Computed values

monoclinic RuVTe<sub>3</sub> (space group P2<sub>1</sub>/m, monoclinic) / r²SCAN+rVV10 / density ρ 7.03 g/cc / formation energy with respect to competing phases 256 meV/atom / crystal binding energy relative to isolated atoms 4.07 eV atom⁻¹ / electronic density of states at the Fermi level N(E<sub>F</sub>) 0.40 per eV per atom
tetragonal ScIr<sub>2</sub>Si<sub>2</sub>(001) surface (space group I4/mmm, tetragonal) / DFT-r2SCAN / WF 3.22 eV
orthorhombic BaIn<sub>2</sub>Te<sub>2</sub>S<sub>2</sub> (space group Cccm, orthorhombic) / r²SCAN+rVV10 / bulk elastic modulus 29 GPa
cubic MgTaOs<sub>2</sub>(110) surface (space group Fm-3m, cubic) / DFT-r2SCAN / surface energy 2.63 J/m2
cubic Sc<sub>6</sub>Rh<sub>7</sub>Al<sub>16</sub> (space group Fm-3m, cubic) / PBEsol+DMFT at 600 K with a fixed double counting, paramagnetic / band gap of the paramagnetic state from DMFT 0.0 eV / DMFT mass enhancement 1.02 / DMFT Sommerfeld coefficient C<sub>el</sub>/T per formula unit 33.5 mJ/(mol K²) / largest DMFT instantaneous on-site magnetic moment (z component) 1.14 Bohr magnetons / max. long-lived local moment m<sub>z</sub> (DMFT, PM phase) 0.00 Bohr magnetons
tetragonal YPt<sub>2</sub>Zn<sub>4</sub> (space group P4<sub>2</sub>/mnm, tetragonal) / DFT-r2SCAN / volume 16.7 A^3/atom
hexagonal CaCu<sub>5</sub> (space group P6/mmm, hexagonal) / DFT-r2SCAN / bulk elastic modulus 104 GPa
Fe2MoAl (space group Fm-3m) / PBEsol+DMFT at 600 K with a fixed double counting, paramagnetic / band gap of the paramagnetic state from DMFT 0.0 eV / DMFT mass enhancement 2.11 / DMFT Sommerfeld coefficient C<sub>el</sub>/T per formula unit 26.3 mJ/(mol K²) / largest DMFT instantaneous on-site magnetic moment (z component) 1.86 Bohr magnetons / max. long-lived local moment m<sub>z</sub> (DMFT, PM phase) 0.74 Bohr magnetons
orthorhombic HfPdAl(102) surface (space group Amm2, orthorhombic) / DFT-r2SCAN / surface energy 1.92 J/m2
monoclinic HfVO<sub>4</sub> (space group C2/m, monoclinic) / DFT-r2SCAN / volume 13.0 A^3/atom
tetragonal Y<sub>4</sub>SbTe<sub>3</sub>(001) surface (space group I4/mmm, tetragonal) / r²SCAN+rVV10 / surface energy 0.59 J/m2
triclinic Hf<sub>15</sub>SiO<sub>32</sub> (space group P1, triclinic), gap: HSE06, wavelength: 589, thickness: 500 / r²SCAN with independent particles and HSE06's gap, at 589 nm / real part of the refractive index at 589 nm (provided the direct gap exceeds the photon energy) 2.08 / birefringence at 589 nm (if below the direct band gap) 0.065